Computed values

the gas-phase dissociative electron attachment e⁻ + PMe2Ph → PMe2 + Ph⁻ was studied in PBE0-D3(BJ)//ωB97X-D3(BJ) (remark: not checked against measurements), where its thermochemical threshold at 0 K equals 2.55 eV. An O atom (bonded to 3 Ga at 1.84 to 2.06 Å) in am-Ga2O3 (defect-free, quenched sample 3) was studied in LAK on r²SCAN geometries (remark: such values missed their lab check; a learned potential made the glass), where its nuclear quadrupole coupling constant C_Q of ¹⁷O equals 5.42 MHz. a pseudomorphic Au overlayer on Pd(111) (3 monolayers) was studied in r²SCAN+rVV10 (remark: the slab's magnetism may be an artefact), where its surface work function equals 5.46 eV, its nearest-neighbor distance from the first layer to substrate Pd equals 2.84 Å, its QTAIM (Bader) charge per atom of the first layer equals -0.02 e, its absolute Hirshfeld spin moment per atom of the top layer equals 0.00 Bohr magnetons and its ε_d − E_F (top layer) equals -3.76 eV. the gas-phase dissociative ionization e⁻ + V(NH2)4 → V(NH2)3⁺ + NH2 + 2 e⁻ was studied in B2GP-PLYP-D3(BJ)//ωB97X-D3(BJ) (remark: not checked against measurements), where its thermochemical threshold at 0 K equals 10.14 eV. The etch step (*Si)3SiBr + HF(g) → (*Si)3SiF + HBr(g) (HF replacing Br) on Si(111):Br (1 Br per top Si) (1.15 nm² cell) was studied in HSE06-D3(BJ)//r²SCAN+rVV10 (remark: its k-points omit Γ, so the gap may be too wide), where its calculated pre-reaction bandgap of the thin slab with surface states equals 1.71 eV, its slab HOMO energy vs. vacuum before the reaction step equals -6.01 eV, its energy of the lowest unoccupied state of the initial slab, referenced to vacuum equals -4.29 eV, its calculated thin-slab energy gap at the reaction saddle point, taking surface states into account equals 1.72 eV, its calculated band gap E_g of the thin slab after reaction (surface states included, any gas-phase product removed) equals 1.73 eV and its highest occupied energy level of the slab relative to vacuum after the reaction step and removal of any gaseous product equals -6.11 eV. the Si-transfer step from adsorbed SiN(CH3)2 to the Mo(110) surface, SiN(CH3)2* → N(CH3)2* + Si* was studied in r²SCAN+rVV10//rev-vdW-DF2 (remark: not checked against measurements), where its ΔE_rxn (species adsorbed separately) equals -0.35 eV. An interstitial ruthenium atom in alpha-aluminum oxide was studied in HSE06 (remark: this charge state isn't settled), where its d_NN(Ru–O) at q = +4 equals 1.94 Å, its d_NN(Ru–O) at q = +3 equals 1.98 Å, its d_NN(Ru–O) at q = +2 equals 2.04 Å, its d_NN(Ru–O) at q = +1 equals 2.07 Å, its d_NN(Ru–O) at q = 0 equals 2.18 Å and its d_NN(Ru–O) at q = -2 equals 2.02 Å. the Ca–Cs pair (neutral atoms, isolated) (lowest electronic state found, relative to the separate atoms) was studied in scalar-relativistic CCSD(T) (remark: not checked against measurements), where its interaction energy at a separation of 0.4 Å equals 3437.2 eV, its interaction energy at a separation of 0.45 Å equals 2510.4 eV, its interaction energy at a separation of 0.5 Å equals 1875.1 eV, its interaction energy at a separation of 0.6 Å equals 1065.3 eV, its interaction energy at a separation of 0.7 Å equals 644.9 eV and its interaction energy at a separation of 0.8 Å equals 418.9 eV. Within PBE0-D3(BJ)//ωB97X-D3(BJ), the breakup of a free Ga(NCO) molecule into atomic gallium and NCO⁻ on electron capture (remark: not checked against measurements) is found to have a thermochemical threshold at 0 K of 1.18 eV. a free-standing (111) film of 3 cation layers cut from polar orthorhombic (Pca21) ZrO2 (polar axis c, bare) was studied in one-shot HSE06 on r²SCAN+rVV10 orbitals and geometries (remark: not checked against measurements), where its ΔE_bulk of the parent phase relative to the m-phase (P21/c) equals 62.4 meV per cation. Within ωB97M-V//ωB97X-D3(BJ), the gas-phase dissociative ionization e⁻ + InMe2(CF3) → InMe(CF3) + CH3⁺ + 2 e⁻ (remark: not checked against measurements) is found to have a thermochemical threshold at 0 K of 12.49 eV. SiIOC(CH3)(CHC(CH3)(O))* → acac* + SiI* on Ni/Si-terminated NiSi(111) (acac: acetylacetonate) was studied in optB88-vdW//rev-vdW-DF2 (remark: not checked against measurements), where its ΔE_rxn (species adsorbed separately) equals -0.53 eV. Within r²SCAN with HSE06 band edges, Ta on Si's site in zinc-blende GeSi (F-43m) (in the growth that favours it most, with chemical potentials relative to the elements of -1.38 eV for Ta and 0 eV for Si) (remark: the defect may not keep this charge in a larger cell; not checked against measurements) is found to have a formation energy in the -2 charge state with the Fermi level at the valence band maximum of 7.09 eV and a formation energy in the -3 charge state with the Fermi level at the valence band maximum of 8.80 eV. Ge (germanium) (Fd-3m, no. 227) (in tension along [100], other stresses relaxed) was studied in r2SCAN, where its true stress in tension at 15% strain equals 14.0 GPa, its true stress in tension at 17.5% strain equals 15.4 GPa, its true stress in tension at 20% strain equals 16.5 GPa, its true stress in tension at 22.5% strain equals 17.4 GPa, its true stress in tension at 25% strain equals 18.1 GPa and its true stress in tension at 27.5% strain equals 18.0 GPa. gaseous 4-NCC6H4NH2⁺ (doublet, cation of: 4-aminobenzonitrile) was studied in ωB97X-D3(BJ), where its net Hirshfeld charge on the NH2 fragment equals 0.36 e, its minimum q_Hirshfeld over C atoms not bonded to H equals 0.09 e, its most positive Hirshfeld partial charge on any carbon atom not bound to hydrogen equals 0.13 e, its minimum Hirshfeld charge on a single CH group equals 0.10 e, its highest net charge on an individual CH group from Hirshfeld population analysis equals 0.12 e and its charge from Hirshfeld population analysis on the N atom with no H attached equals -0.12 e. SiHI adsorbed on Si-terminated PtSi(011) (axes b < a < c) was studied in r²SCAN+rVV10//rev-vdW-DF2 (remark: the same calculation in rev-vdW-DF2 missed its lab check), where its formation energy w.r.t. SiH4(g) + HI(g) + H2(g) equals -1.50 eV. the gas-phase reaction Sc(iPr-fmd)3 → Sc(iPr-fmd)2 + iPr-fmd (iPr-fmd: N,N'-diisopropylformamidinato) was studied in a collision-limit estimate on r²SCAN-D4//PBE0-D3(BJ) (remark: not checked against measurements), where its log10(k∞,max/s⁻¹) at 200 °C equals -26.3, its log10(k∞,max/s⁻¹) at 300 °C equals -17.6 and its log10(k∞,max/s⁻¹) at 400 °C equals -11.6. Within r²SCAN-D4/SMD//B3LYP-D4 with 12 explicit outer waters, the reaction [Ni(NH3)3(H2O)3]²⁺ ⇌ [Ni(NH3)3(OH)(H2O)2]⁺ + H⁺ in aqueous solution (remark: the same calculation in ωB97M-V/SMD missed its lab check; the method's mean absolute error on like measurements is 2.6 log units) is found to have a pK_a at 25 °C of 7.2. Within r2SCAN, chlorine substituting for selenium neighboring phosphorus substituting for selenium in 2H-tungsten diselenide (2H polytype, at the measured lattice, charge 0) is found to have a 3-atom average of the W net atomic charge (Bader) at 1.9 Å from the defect center of 1.08 e and a 11-atom average of the Se net atomic charge (Bader) at 3.7 Å from the defect center of -0.53 e. Within rev-vdW-DF2, the elementary step CH2NH2* + * → CHNH2* + H* on RuAl(100) with Al termination is found to have a TS C···H distance (bond cleavage) of 1.99 Å, a TS imaginary mode frequency with a frozen slab (absolute value) of 465 1/cm, a net adsorbate charge at the transition state from Bader analysis of -0.91 e and a change in forward activation energy on including zero-point energy of -0.18 eV. Within RPBE//rev-vdW-DF2, the decomposition of chemisorbed or physisorbed CH3CC to surface-bound CH2CC and H on Al/Ni-terminated NiAl(110) is found to have an activation energy from the adsorbed reactant of 1.53 eV. an adatom of O on free-standing monolayer ZrNCl (β) was studied in HSE06 (remark: the same atoms are lower as another defect; not checked against measurements), where its formation energy for charge state q = 0, with O2 gas as the source equals 1.53 eV. solid Y(C12H19N2)(C5H5)2 (C12H19N2 has SMILES CC(C)[N-]C(NC(C)C)=C1C=CC=C1) (molecular crystal, space group P21/c, 4 formula units per primitive cell) was studied in rev-vdW-DF2, where its density ρ equals 1.383 g cm⁻³ and its lattice repeat distance along the unique axis equals 14.894 Å. Within ωB97M-V without VV10//ωB97X-D3(BJ), gaseous Ti(OiPr) (name: isopropoxotitanium) (remark: a ground state's spin is unsure) is found to have a dipole moment of 0.78 D.